DFT results

HSE06 (partly with r²SCAN force constants) + T-matrix and Boltzmann transport predicts that the point defect Ca_{In} in InP (indium monophosphide) (charge state -1, free-carrier scattering neglected, defect concentration 1 × 10²⁰ cm⁻³) (remark: the same calculation in r2SCAN missed its lab check on dopants that give free carriers; the defect's scattering is probably a little low) has a lattice thermal conductivity at 300 K (with only the defect's force-constant change) of 26.5 W/(m K).
transition-state theory on rev-vdW-DF2//r²SCAN+rVV10 gives the reaction AlEt3 → AlEt2* + Et* (AlEt3 = triethylaluminium) at a full inhibitor layer of (dimethylamino)trimethylsilane (bound by SiMe3(NMe2) → SiC5H14N* + ½ H2; 2.0 per nm²) on clean Mo(110) surface (lateral cell area 1.54 nm², under 10 Pa of gas) (remark: not checked against measurements; the inhibitors move aside, over an unknown barrier; with estimated vibrations) a log10 of the net rate per site in s⁻¹, ignoring competing reactions (150 °C) of 4.4, a log10 of the net rate per site in s⁻¹, ignoring competing reactions (250 °C) of 3.3 and a log10 of the net rate per site in s⁻¹, ignoring competing reactions (350 °C) of 0.4.